tetragonal zinc telluride [P4_2/mnm, #136]
functional: r2SCAN+rVV10
VB1–VB2 splitting: 0.00 eV

orthorhombic NiSrC2 [Amm2, #38]
functional: r²SCAN
VB1–VB2 splitting: 0.83 eV

monoclinic C16H20Cl2N4O4 [C2, #5]
functional: r2SCAN+rVV10
VB1–VB2 splitting: 0.01 eV

YTiNbO6 [P21/c]
functional: r²SCAN
VB1–VB2 splitting: 0.00 eV

monoclinic K8O3Br2 [C2/m, #12]
functional: r2SCAN+rVV10
VB1–VB2 splitting: 0.00 eV

ZrNb6Cl18 [R-3]
functional: r2SCAN+rVV10
VB1–VB2 splitting: 1.11 eV

FrAg2Br3 [Cmcm]
functional: r2SCAN+rVV10
VB1–VB2 splitting: 0.00 eV

cubic RuFeTiSi [F-43m, #216]
functional: r²SCAN
VB1–VB2 splitting: 0.00 eV

tetragonal PH4I [P4/nmm, #129]
functional: r2SCAN+rVV10
VB1–VB2 splitting: 0.00 eV

rhombohedral sodium hexahydroxogermanate(IV) [R-3, #148]
functional: r2SCAN+rVV10
VB1–VB2 splitting: 0.00 eV

monoclinic PdCu2K2Br6 [C2/m, #12]
functional: r2SCAN+rVV10
VB1–VB2 splitting: 0.02 eV

triclinic Al2CaSi6O16 [P1, #1]
functional: r²SCAN
VB1–VB2 splitting: 0.07 eV

K3TlCe2S6 [C2/m]
functional: r2SCAN+rVV10
VB1–VB2 splitting: 0.74 eV

monoclinic Al2Ba2S5 [C2/c, #15]
functional: r2SCAN+rVV10
VB1–VB2 splitting: 0.00 eV

monoclinic LiRhS2O8 [C2/m, #12]
functional: r²SCAN
VB1–VB2 splitting: 0.13 eV

triclinic C14H16Cl2PtS2 [P-1, #2]
functional: r2SCAN+rVV10
VB1–VB2 splitting: 0.39 eV

monoclinic CsTaP2O8 [C2/m, #12]
functional: r²SCAN
VB1–VB2 splitting: 0.06 eV

monoclinic C22H12N2 [P2_1/c, #14]
functional: r2SCAN+rVV10
VB1–VB2 splitting: 0.00 eV

monoclinic AuCuCl4 [C2/c, #15]
functional: r2SCAN+rVV10
VB1–VB2 splitting: 0.00 eV

rhombohedral Ag3KRb2P2 [R-3m, #166]
functional: r2SCAN+rVV10
VB1–VB2 splitting: 0.00 eV

rhombohedral In2Zn2CsF7 [R32, #155]
functional: r²SCAN
VB1–VB2 splitting: 2.53 eV

Ag3AuS2 [R32]
functional: r²SCAN
VB1–VB2 splitting: 0.43 eV

C14H15BrO3 [P21]
functional: r2SCAN+rVV10
VB1–VB2 splitting: 0.00 eV

monoclinic Rb3SiS3 [C2/m, #12]
functional: r2SCAN+rVV10
VB1–VB2 splitting: 0.29 eV